First-principles data

Formula, Method, Remark, "Log10 of the backward rate constant in s⁻¹ (300 °C, per site at unit coverages)"
decomposition of adsorbed Mo(NH3)(CO) to adsorbed Mo(CO) and NH3 over the Mo/N-terminated (001) surface of β-Mo2N, harmonic transition-state theory on rev-vdW-DF2, this method missed its lab check on barriers; the program warned about an electronic state, 5.5